Simulation summary

Q: What does RPBE give for the Cu-doped Σ9 (221)[1-10] symmetric tilt grain boundary in fcc Ir (1.13 solute atoms per nm²) (remark: the same calculation in r2SCAN missed its lab check)?
A: The segregation energy at the most stable site, relative to the most stable site in bulk Ir (negative = bound) is -0.21 eV.

Q: What does RPBE give for H diffusion along the coincidence interface of Ir(111) with N-terminated WC-type TaN(0001) (matched at 16:13 surface cells, rotated by 13.9°, TaN strained by 2.7% and 2.7%) (remark: the same calculation in r2SCAN missed its lab check; an idealized interface)?
A: The solute segregation energy from the preferred site in bulk iridium (negative for binding) is -1.60 eV.

Q: What does RPBE give for magnesium diffusion along the CSL heterointerface of Ir(111) and O-terminated low-quartz SiO2(0001) (matched at 13:4 surface cells, rotated by 13.9°, SiO2 strained by -0.4% and -0.4%) (remark: the same calculation in r2SCAN missed its lab check; an idealized interface; may depend on the cell's width; metastable, as the host can rebuild around the defect; the defect probably lies lower away from the interface)?
A: The solute segregation energy from the preferred site in bulk iridium (negative for binding) is -2.92 eV.